We ran r²SCAN ΔSCF on r²SCAN+rVV10 geometries on a surface Zn atom (bonded to 2 F and O, and to F of the adsorbate; 1.1 Å below the adsorbate-free surface's top heavy atom) beside reacted WF6 (split into F5W (on O and Zn) and F (on Zn)) on ZnO(10-10) (wurtzite), fluorinated, 11.9 F per square nanometre (surface coverage 0.75 nm⁻²) (remark: its lab check passed, but had no case like this; the surface is metastable, as it has a lower form; its calibration, in a metal, may not carry over; other products may be lower) and found that its Zn 2p3/2 core-level binding energy (CLBE, from the surface's pre-adsorption vacuum level, aligned to one measured peak) is 1028.32 eV.

When Mn in an interstitial position in c-boron nitride (under the most favourable growth conditions for the dopant, Δμ_Mn = -0.11 eV relative to the elemental phase) is calculated with r²SCAN with HSE06 band edges (remark: a lower state may be missing; not checked against measurements), the formation energy in the +1 charge state with the Fermi level at the valence band maximum is 9.13 eV, the formation energy in the 0 charge state with the Fermi level at the valence band maximum is 14.01 eV, the formation energy in the -1 charge state with the Fermi level at the valence band maximum is 19.11 eV, the formation energy in the -2 charge state with the Fermi level at the valence band maximum is 25.34 eV and the formation energy ΔEf with the Fermi level at the center of the bandgap is 12.03 eV.

We ran harmonic transition-state theory on rev-vdW-DF2 on the reaction AlH(CH3)2* → AlH(CH3)* + CH3* on Al-terminated θ-CuAl2(001) precovered with 3.8 (Cp) per nm² (supercell area of 1.83 nm²) (remark: this method missed its lab check on clean surfaces' barriers; the surface itself rearranges; an adsorbed state may be short-lived; the barrier may be far too high, as the path may not begin at the reactant's lowest pose; the saddle has no imaginary mode on a rigid slab; the layer rearranges into a higher form than its reference, and a lower one may exist; the search may have missed a lower arrangement of the layer) and found that its log10 of the forward rate constant in s⁻¹ at 200 °C is -3.6, its log10 of the forward rate constant in s⁻¹ at 300 °C is -1.1, its log10 of the forward rate constant in s⁻¹ at 400 °C is 0.6 and its log10 kb (s⁻¹ per site, unit coverages) at 300 °C is 9.1.

When the reaction O-H* + Sb(OEt)3 → O-Sb(OEt)2* + EtOH (first ligand exchange) on hydroxylated α-Al₂O₃(0001) with 15.3 bridging OH/nm² (1.37 nm² supercell) is calculated with rev-vdW-DF2//r²SCAN+rVV10 (remark: r2SCAN+rVV10 missed its lab check on barriers), the ΔE‡ (largest minimum-to-saddle-point energy rise) is 0.62 eV, the ΔETS with reactants at infinite separation as reference is -0.53 eV, the reverse reaction barrier, largest minimum-to-saddle-point rise is 0.00 eV and the energetic span of the reaction path, desorption included (largest rise from any state to a later one) is 0.66 eV.

We ran DFT-PBEsol on the tetragonal (P42/nmc) phase of ZrO₂ with cation-site La on 6.25% of cation sites and anion-site F on 3.12% of anion sites (cell and ions relaxed to zero stress, single Zr₃₀La₂O₆₂F₂ SQS cell) (remark: the same calculation in r2SCAN+rVV10 missed its lab check) and found that its energy difference from the polar Pca2_1 phase, E − E(Pca2_1) is 15.9 meV per formula unit.

We ran r²SCAN+rVV10 on a single Sr adatom on suspended single-layer 1H-MoS₂ in which one vertical S pair is replaced by O (activated state for permeation through the membrane) and found that its nearest-neighbor Sr–S distance is 2.99 Å and its energy cost of deforming the sheet is 7.66 eV.

When a pair made of Ta substituting for Hf and an O vacancy defect in ordered Hf₀.₅Zr₀.₅O₂ (Pc, no. 7) (polar orthorhombic phase, Hf and Zr in alternate (001) planes, charge -2, spin 1/2, on the O site with 1 Hf and 2 Zr at a mean 2.11 Å, about C1 symmetry, nucleus: O with 2 Hf at 2.13 to 2.24 Å and 2 Zr at 2.16 to 2.24 Å, 5.15 Å from the atom with the most spin) is calculated with DFT-HSE06, the a_iso(¹⁷O) is -7.68 MHz, the ¹⁷O anisotropic hfi parameter (A∥ − a)/2 is -1.27 MHz, the oxygen-17 quadrupole coupling constant (QCC) is -1.38 MHz, the quadrupolar asymmetry parameter ηQ is 0.21, the atomic spin population (Voronoi partitioning) is 0.008 electrons and the s-orbital spin population in the atom's PAW sphere is 0.001 electrons.

When Se-site-doped 2H-WSe₂ (P63/mmc) with an atomic ratio P/(Se + P) of 1% (3.2×10²⁰ cm⁻³) (bulk layered phase, periodic dopants (q = 0), cell fixed to the undoped r2SCAN+rVV10 lattice) is calculated with r²SCAN on r²SCAN+rVV10 geometries (remark: not checked against measurements), the SOC-induced change in E_VBM − EF (undoped host, rigid-band approximation, same hole concentration) is -0.033 eV.

We ran LDA + Landauer transport on the Σ7(321)[-111] symmetric tilt GB of CsCl-type RuAl with Co replacing Ru (3.0 at/nm² of solute) (remark: the same calculation in r2SCAN missed its lab check on pure metals' clean boundaries; the functionals differ widely on the added resistance; what a magnetic solute adds depends strongly on the functional; the functionals differ on the solute's moment; may not be converged; its magnetic state is unsure) and found that its spin-up channel area-specific resistance is 1.71 fΩ m² and its specific resistance of the spin-down channel is 1.71 fΩ m².

We ran r²SCAN+rVV10 on the reaction Si-O + H2 → Si-H + H-O of one molecule with one Si-O bond in amorphous SiO2 of ordinary density, built by bond switching (at one 1.64 Å bond picked for a low product, with the attacked Si bonded to 4 O, and the leaving O to 2 Si at an angle of 143° to the bond) (remark: barely checked against measurements; the glass is a bond-switching model; probably about 0.2 eV too low, to judge by coupled cluster on molecules) and found that its TS energy (relative to the isolated molecule and bare glass) is 2.08 eV and its ΔE‡ relative to the molecule's lowest minimum beside the bond is 2.20 eV.

We ran HSE06 at r²SCAN's lattice on a pair made of Ge substituting for Ga and Mg substituting for Ga in wurtzite gallium nitride (P6₃mc, no. 186) (charge 0, C1 symmetry, local vibrational mode: the 3rd highest of 4, in a phonon gap) (remark: its lab check passed, but had no case like this) and found that its harmonic vibrational frequency is 370 cm-1.

When anatase TiO₂ co-doped with 1 Dy and 1 Ta on Ti sites per 16 formula units (most stable arrangement identified, P1 cell fully relaxed at 0 GPa, ideal anatase axis convention with a ≤ b) is calculated with PBEsol on r²SCAN+rVV10 geometries (remark: not checked against measurements), the mean Born dynamical charge of tantalum in the a direction is 7.35 e, the average Ta Born charge Z* parallel to b is 7.01 e, the mean cc component of the Born effective charge tensor of Ta is 6.95 e, the mean Born dynamical charge of oxygen in the a direction is -3.12 e, the average O Born charge Z* parallel to b is -3.14 e and the mean cc component of the Born effective charge tensor of O is -2.75 e.

We ran DD-PBE0 on HSE06 geometries on a pair made of Sc substituting for Si and Sc substituting for Si in 4H-silicon carbide (4H polytype, charge -1, spin 1/2, on the quasi-cubic site of Si and the quasi-cubic site of Si, about C1 symmetry, nucleus: C with 4 Si at 1.87 to 1.90 Å, 2.85 Å from the atom with the most spin) and found that its ¹³C Fermi contact term a is 12.2 MHz, its dipolar ¹³C hyperfine coupling constant T (A∥ = a_iso + 2T) is 7.60 MHz and its atomic spin population (Voronoi partitioning) is 0.066 electrons.

When a Ga atom (bonded to 4 O; 3.14 Å from the defect) at an O vacancy with one H 2.3 Å away (charge -1; as H on metal; the missing O was bonded to 2 In and 2 Zn; the metals nearest to the vacant site are Zn at 1.6 Å, In at 1.8 Å, Zn at 1.9 Å, In at 2.3 Å and Ga at 3.4 Å) in a-InGaZnO₄ cooled at a rate of 270 × 10¹² K/s is calculated with LAK on r²SCAN geometries (remark: such values missed their lab check; a learned potential made the glass; it may ionize in a larger cell; metals trap two of the electrons, and in HSE06 such forms are almost never as stable as charge +1), the NQCC C_Q for Ga-71 is 20.3 MHz.

When (Na, In) co-doped layered hexagonal ZnO with 16.7% Na and 16.7% In on the cation sites, layers held flat (cell and ions relaxed to zero stress, single Zn₃₂Na₈In₈O₄₈ SQS cell) is calculated with r²SCAN+rVV10 (remark: not checked against measurements), the cell length a is 3.540 Å and the c-axis lattice parameter is 4.471 Å.

We ran DFT-PBEsol on a rutile TiO₂ supercell of 12 formula units containing 1 titanium vacancy and 4 V substituting for Ti (lowest in energy of the arrangements tried, relaxed to σij = 0, P1 space group, indexed on the ideal rutile cell with a ≤ b) (remark: not checked against measurements; undoped rutile TiO2 comes out much too soft; includes local shifts around the defects) and found that its mean polar off-centring of titanium along the a axis is 0.013 Å, its b component of the average Ti polar displacement is 0.066 Å and its avg. Ti polar shift ∥ c is 0.037 Å.